DFT results

Task: estimate the ωB97X-D3(BJ) result for the intermediate complex on the reactant side of the transition state for the gas-phase insertion IrCl3 + SiH2 → Ir(SiH2Cl)Cl2 (triplet multiplicity).
Answer: Ir-Cl distance (bond that the reaction breaks) 2.26 Å, Ir-Cl Mayer bond order (bond that the reaction breaks) 0.90, Ir-Si distance (bond that the reaction forms) 2.15 Å, Ir-Si Mayer bond order (bond that the reaction forms) 1.53, Si-Cl distance (bond that the reaction forms) 3.15 Å and Si-Cl Mayer bond order (bond that the reaction forms) 0.12

Q: What does ωB97X-D3(BJ) give for the gas-phase ligand exchange Ir(acac)(cod) + SiH2Cl2 → Ir(cod)Cl + SiH2ClOC(CH3)(CHC(CH3)(O)) (acac: acetylacetonate, cod: 1,5-cyclooctadiene)?
A: The Ir-Cl distance (new bond in the first product) is 2.29 Å, the Ir-Cl Mayer bond order (new bond in the first product) is 0.84, the Hirshfeld charge on the Ir in the first product is 0.24 e, the Si-O distance (new bond in the second product) is 1.72 Å, the Si-O Mayer bond order (new bond in the second product) is 1.38 and the Hirshfeld charge on the Si in the second product is 0.35 e.

Task: estimate the ωB97X-D3(BJ) result for the gas-phase protolysis IrF6 + HCl → IrClF5 + HF.
Answer: Ir-Cl distance (new bond in the first product) 2.19 Å, Ir-Cl Mayer bond order (new bond in the first product) 1.17, Hirshfeld charge on the Ir in the first product 0.78 e, H-F distance (new bond in the second product) 0.93 Å and H-F Mayer bond order (new bond in the second product) 0.97

Q: What does ωB97X-D3(BJ) give for the gas-phase abstraction IrCl3 + SiH3 → IrCl2 + SiH3Cl?
A: The Ir-Cl distance (reacting bond in the first reactant) is 2.18 Å, the Ir-Cl Mayer bond order (reacting bond in the first reactant) is 1.14 and the Hirshfeld charge on the Ir in the first reactant is 0.28 e.